amorphous gallium zinc oxide with an atomic Ga:Zn ratio of 2:1, O atom (bonded to 3 Ga; to 4 Ga without the defect; 2.48 Å from the defect) at an O vacancy holding one H (charge +1; as H on metal; the missing O was bonded to 2 Ga and 1 Zn; nearest metals Ga at 1.6 Å, Zn at 1.9 Å, Ga at 2.1 Å, Zn at 3.4 Å and Zn at 3.7 Å) by LAK on r2SCAN geometries (remark: such values missed their lab check; a learned potential made the glass) → quadrupole coupling C_Q of ¹⁷O 3.86 MHz
polar orthorhombic ZrO2 (space group Pca2_1) with 12.5% of the cations replaced by Y and 6.25% by W, 0 GPa, one Zr26Y4W2O64 quasirandom supercell, spatially uniform +P to −P switching, cross-plane oxygen motion through Pbcm by LDA (remark: the same calculation in r2SCAN+rVV10 missed its lab check; real films switch at far lower fields) → intrinsic coercive field from the path's steepest slope (forward) 18.2 MV/cm, intrinsic coercive field from the path's steepest slope (backward) 20.0 MV/cm
pristine (-111) facet of m-ZrO2, O atom (bonded to C and Si, and to Zr of the surface) of intact adsorbed SiMe3(OMe), at a coverage of 0.75/nm² by PBEsol ΔSCF on r2SCAN+rVV10 geometries (remark: its lab check passed, but had no case like this; at best metastable, as a reacted form is lower) → core-level O 1s binding energy (from the vacuum level of the adsorbate-free surface, calibrated to one measured line) 538.15 eV, core-level O 1s binding-energy shift (relative to the substrate's own line) 2.81 eV
otherwise clean GaAs(110) surface, reaction H* + H* → H2(g) (recombinative desorption) at two bonded surface atoms (Ga-H and Bi-H), lateral cell area of 1.35 nm² by transition-state theory on HSE06-D3(BJ)//r2SCAN+rVV10 (remark: r2SCAN+rVV10 missed its lab check on barriers) → log10 of the rate constant of crossing the barrier in s⁻¹ (400 °C) 7.5, log10 of the rate constant of crossing the barrier in s⁻¹ (550 °C) 8.5, log10 of the rate constant of crossing the barrier in s⁻¹ (700 °C) 9.2
amorphous In-Ga-Zn oxide (In:Ga:Zn = 1:3:2), O atom (bonded to 1 In, 1 Ga and 2 Zn; 2.63 Å from the defect) at interstitial H (charge -1; as H on metal; nearest metals Ga at 1.8 Å, In at 2.1 Å, Ga at 2.5 Å, Zn at 2.6 Å and Ga at 2.6 Å) by HSE06 on r2SCAN geometries (remark: such values missed their lab check; a learned potential made the glass; usually not the lowest form at this charge) → quadrupole coupling C_Q of ¹⁷O 1.93 MHz
single F atom inserted into amorphous Ti37Al27C36, in one cell, at the highest saddle of the easiest endless path, with nearby atoms Al 1.73, Ti 2.01, Al 2.54 Å away, without zero-point energy by r2SCAN (remark: not checked against measurements; a cell of the glass isn't fully settled; the settled glass's own saddles weren't calculated, which makes the barrier unsure; for H in metallic glasses such barriers are mostly above the measured ones; a learned potential made the glass) → activation energy of permeation (per atom, from F2 gas) -2.58 eV
cubic Y2O3 (space group Ia-3), interstitial H next to interstitial O, charge 0, spin 1/2, about C1 symmetry, nucleus: Y with 7 O at 2.25 to 2.36 Å, 2.25 Å from the atom with the most spin by HSE06 (remark: this charge is never the stable one; the isotropic part lacks core polarization) → isotropic ⁸⁹Y hyperfine coupling a 8.43 MHz, axial ⁸⁹Y hyperfine coupling b (A∥ = a + 2b) -0.57 MHz
SiClI3* → SiI3* + Cl* on the Si-terminated Mo5Si3(110) surface by harmonic transition-state theory on RPBE//rev-vdW-DF2 → log10 of the forward rate constant in s⁻¹ (200 °C) 5.7, log10 of the forward rate constant in s⁻¹ (300 °C) 7.0, log10 of the forward rate constant in s⁻¹ (400 °C) 7.9, log10 of the backward rate constant in s⁻¹ (300 °C, per site at unit coverages) 5.8, log10 of the reaction probability per collision from the gas (300 °C) -5.7
amorphous indium zinc oxide with an atomic In:Zn ratio of 2:1, O atom (bonded to 3 In at 2.12 to 2.18 Å), pristine, quenched model 5 by LAK on r2SCAN geometries (remark: such values missed their lab check; a learned potential made the glass) → quadrupole coupling C_Q of ¹⁷O 2.76 MHz
H2O2 adsorbed on bare hexagonal La2O3(0001), coverage 0.83 per nm², intact by r2SCAN+rVV10 (remark: at best metastable, as a reacted form is lower in r2SCAN+rVV10) → net Bader charge on the adsorbate -0.11 e, vacuum level shift on adsorption 0.49 eV
a single W adatom on Ta(110) with Cu in a quarter of its top layer by r2SCAN+rVV10 (remark: the added element's arrangement is assumed) → distance to the nearest Ta atom (at the easiest hop's saddle) 2.40 Å, height above the clean surface's outermost atom (at the easiest hop's saddle) 1.78 Å, Bader charge (at the easiest hop's saddle) -0.50 e, magnitude of its Hirshfeld spin moment (at the easiest hop's saddle) 0.78 μB
SiGe (F-43m) with Zn on 3.12% of the Ge sites (7.3×10²⁰ cm⁻³), ordered alloy, periodic array of neutral dopants, at the undoped r2SCAN lattice, no spin-orbit coupling by LAK on r2SCAN geometries (remark: the same calculation in HSE06 missed its lab check) → optical effective mass (undoped host with as many holes in rigid bands) 0.363 m_e, unscreened plasma energy (undoped host with as many holes in rigid bands) 2.36 eV
diamond(100)-(2×1) surface with H on both atoms of every dimer, one each, following adsorption of 3.0 HCl per nm², removal of one surface atom as CH2(g), A = 1.01 nm² per surface cell by HSE06//r2SCAN+rVV10 (remark: not checked against measurements; a rebuilt layer, which a real surface needn't reach; an upper bound) → removal energy (at the easiest site found, with any ligands taken from the surface) 6.15 eV
additional Ag atom in phosphosilicate glass (PSG) containing one P atom for every eight Si atoms, charge q = 0, average of all cells by PBEsol on r2SCAN geometries (remark: not checked against measurements; the glass is a bond-switching model) → barrier to migrate 10 Å from its lowest site 0.71 eV
oxidation of the Si–Ge bond in the SiGe cluster model Si(GeH3)2(OH)-GeH3 by H2SO5 in aqueous solution, nonconcerted oxidation, 3 additional explicit H₂O, 1 M preformed etchant complex by ωB97M-V/C-PCM//B3LYP-D4 (remark: this method missed its lab check; the change with temperature is unreliable; ωB97M-V's barriers for Ge and SiGe are far above those from measured etch rates) → log10 of the Eyring rate per bond in s⁻¹ (80 °C, 1 mol/L of preassociated etchant) -1.1, log10 of the Eyring rate per bond in s⁻¹ (130 °C, 1 mol/L of preassociated etchant) -0.4
breaking of the Zr-O bond by HCl(aq) in zirconium silicate modeled as the cluster Zr(OSiH3)2(OH)-OSiH3, 1 M pre-complexed etchant, +3 explicit H2O, new metal-ligand bond forms first by ωB97M-V/C-PCM//B3LYP-D4 (remark: this method missed its lab check; the change with temperature is unreliable; B3LYP-D4 and ωB97M-V disagree, so the saddle may be misplaced; the metal has fewer neighbors than in many solids, so may react far more easily than its film; the metal may hold too few waters; ωB97M-V's barriers on metals are below measured ones; forms with a further bridge, which can be much lower, were left out) → log10 of the Eyring rate per bond in s⁻¹ (80 °C, 1 mol/L of preassociated etchant) 3.3